With HSE06, we obtain for Se_Ge at the NiGe(001)/Ge(001) interface (at a coverage of 1.03 × 10¹⁴ atoms cm⁻²) (remark: a nearly equal site gives another shift; the contact is strongly strained; an idealized interface; the same calculation in r2SCAN failed its lab check) a relative energy E$_{rel}$ on an interior Ge lattice site (main interface site taken as zero) of 2.20 eV, an E$_{rel}$ (substitutional, Ge atomic layer 3, main interface site = 0) of 0.62 eV, a site energy w.r.t. the main interface site (substitutional, 1st Ge atomic layer) of 0.00 eV, an E$_{rel}$ (replacing Ge, NiGe atomic layer 3, ref. main interface site) of 0.25 eV and a ΔE (substituting for Ge in bulk NiGe, relative to the main interface site) of 1.19 eV.